First-principles data

We ran r2SCAN-L on the (001) surface of niobium nickel germanide (NbNiGe) in I4/mmm (film thickness 19.3 Å) and found that its calculated band-gap energy is 0.0 eV.
When intermetallic MoAl2 (001) in Cmcm (film thickness 5.5 Å) is calculated with HSE06, the calculated band-gap energy is 0.0 eV. As measured, bulk MoAl2 (phase not stated) has a band gap of 0 eV (metallic, no gap).
When an ultrathin sheet of plutonium triiodide in Cmcm (1 ML) is calculated with LDA+U, the calculated band-gap energy is 1.1 eV.
We ran LDA on intermetallic V4NiGa (100) in Cmmm (film thickness 3.9 Å) and found that its calculated band-gap energy is 0.0 eV.
When intermetallic Rh8Sn (110) in I4/mmm (film thickness 11.5 Å) is calculated with HSE06, the calculated band-gap energy is 0.0 eV.
When intermetallic AgIn4 in I4/mmm is calculated with HSE06, the calculated band-gap energy is 0.0 eV.
When Ta2CN (110) in Cmc2_1 (film thickness 12.4 Å) is calculated with rev-vdW-DF2, the calculated band-gap energy is 0.0 eV.
We ran evGW@r2SCAN on InAl2PSb2 in Imm2 and found that its calculated band-gap energy is 1.8 eV.
When cobalt silver antimonide (CoAgSb2) in P-3m1 is calculated with HSE06, the calculated band-gap energy is 0.0 eV.
We ran HSEsol on Pd3PtCd2 in P4/mmm and found that its calculated band-gap energy is 0.0 eV.
When magnesium mercury sulfide (MgHg2S3) in Cmc2_1 is calculated with HSE06, the calculated band-gap energy is 1.7 eV.
We ran PBEsol on lanthanum iridium germanide (LaIrGe) in P2_13 and found that its calculated band-gap energy is 0.0 eV. In experiments on LaIrGe (tI12 (LaPtSi), I41md), the band gap is 0 eV (a metal, no gap).
We ran HSE06 on the (11-20) surface of potassium calcium bismuth iodide (KCaBiI6) in P312 (film thickness 7.9 Å) and found that its calculated band-gap energy is 3.1 eV.
When the (11-20) surface of Ba6Pd2Zn in P-31m (7.9 Å film) is calculated with HISS, the calculated band-gap energy is 0.0 eV.
We ran r2SCAN on the (110) surface of LaOH in F-43m (9.9 Å film) and found that its calculated band-gap energy is 3.6 eV.
We ran vdW-DF-cx on La2PdCu in Amm2 and found that its calculated band-gap energy is 0.0 eV.
We ran HSE06 on terbium ruthenium phosphide (TbRu2P2) in I4/mmm and found that its calculated band-gap energy is 0.0 eV.
We ran N12 on the (11-20) surface of palladium nickel silicide (PdNi2Si4) in R-3m (film thickness 9.1 Å) and found that its calculated band-gap energy is 0.0 eV.
When the (11-20) surface of tungsten ruthenium nickel silicide (W2RuNi2Si4) in P3m1 (film thickness 7.8 Å) is calculated with HISS, the calculated band-gap energy is 0.0 eV.
We ran r2SCAN+rVV10 on Mn2ZrGe2 in I4/mmm and found that its calculated band-gap energy is 0.0 eV.
We ran HSE06+D3 on HfP2O6ClF in P3m1 and found that its calculated band-gap energy is 6.8 eV.
We ran rMS-RPBEl on LuVO3 perovskite and found that its calculated band-gap energy is 0.3 eV.
When a (001)-oriented slab of intermetallic TaPt2 (thickness ≈ 10 Å, Ni substituted for the outermost Pt) is calculated with r2SCAN, the calculated band-gap energy is 0.0 eV.
When vanadium tin germanide (V3SnGe5) in C2 is calculated with PBEsol+DMFT, the calculated band-gap energy is 0.0 eV.